the reaction Ir(CH2CHCH2)* → Ir(CH2CHCH)* + H* on Ir(111) by harmonic transition-state theory on r2SCAN+rVV10//rev-vdW-DF2 (remark: the same calculation in rev-vdW-DF2 missed its lab check on barriers) => log10 kf(200 °C) in s⁻¹ 4.5, log10 kf(300 °C) in s⁻¹ 5.8, log10 kf(400 °C) in s⁻¹ 6.8, log10 of the reverse rate coefficient in s⁻¹ per surface site at 300 °C, for unit coverages of the reacting species 7.3